{"compound": "ordered Hf0.5Zr0.5O2", "space_group": "Pc, monoclinic", "system": "(N_{O} + Ta_{Hf}) complex, polar orthorhombic phase, Hf and Zr in alternate (001) planes, charge -2, at a 4-fold site of O, C1 symmetry", "method": "RPBE at r2SCAN's lattice", "length of the defect's N-Ta bond [Å]": 1.993}